First-principles data

the dissociation of gaseous Y(SH)2⁻ into Y(SH)⁻ and SH was studied in ωB97M-V//ωB97X-D3(BJ) (remark: not checked against measurements), where its D(0 K) equals 4.58 eV.

Within ωB97M-V//ωB97X-D3(BJ), the reaction CoOF⁺(g) → CoO(g) + F⁺(g) (remark: not checked against measurements; a ground state's spin is unsure; spin-contaminated) is found to have a D(0 K) of 10.93 eV.

Within ωB97M-V//ωB97X-D3(BJ), the gas-phase dissociation nacnac⁻ → CH3NCCHC(CH3)NCH3 + CH3⁻ (parent molecule: the neutral radical of the N,N'-dimethyl-2,4-pentanediiminato ligand) (remark: not checked against measurements) is found to have a D(0 K) of 3.37 eV.

the gas-phase dissociation GaMe2(GeH3)⁺ → GaMe(GeH3) + CH3⁺ was studied in ωB97M-V//ωB97X-D3(BJ) (remark: not checked against measurements), where its D(0 K) equals 4.75 eV.

Within ωB97M-V//ωB97X-D3(BJ), Pt(OH)⁺ → Pt⁺ + OH (gas phase) (remark: not checked against measurements) is found to have a D(0 K) of 2.52 eV.

the gas-phase dissociation SiCpCl⁺ → SiCp + Cl⁺ was studied in ωB97M-V//ωB97X-D3(BJ) (remark: not checked against measurements), where its D(0 K) equals 9.51 eV.

the gas-phase dissociation BCl2(acac)⁻ → BCl(acac) + Cl⁻ (acac: acetylacetonato) was studied in ωB97M-V//ωB97X-D3(BJ) (remark: not checked against measurements), where its D(0 K) equals 1.14 eV.

Within ωB97M-V//ωB97X-D3(BJ), the gas-phase dissociation AlCl2(dmp)⁺ → AlCl2 + dmp⁺ (rearranged) (dmp: 3-dimethylaminopropyl) (remark: not checked against measurements) is found to have a D(0 K) of 1.41 eV.

the gas-phase dissociation Ti(NH2)(NMe2)2⁻ → Ti(NMe2)2 + NH2⁻ was studied in ωB97M-V//ωB97X-D3(BJ) (remark: not checked against measurements; a ground state's spin is unsure; the ion is at best metastable), where its D(0 K) equals 3.44 eV.

the gas-phase dissociation Si(CH2tBu)F3⁻ → Si(CH2tBu)F2 + F⁻ was studied in ωB97M-V//ωB97X-D3(BJ) (remark: not checked against measurements; the ion is at best metastable; a dipole-bound anion wouldn't show in this basis), where its D(0 K) equals 2.84 eV.

the dissociation of gaseous BCl2(AsH3)⁻ into BCl2⁻ and AsH3 was studied in ωB97M-V//ωB97X-D3(BJ) (remark: not checked against measurements), where its D(0 K) equals 0.22 eV.

Within ωB97M-V//ωB97X-D3(BJ), the gas-phase formation of OH⁺ from P(OH)⁺ by elimination of atomic P (remark: not checked against measurements) is found to have a D(0 K) of 8.52 eV.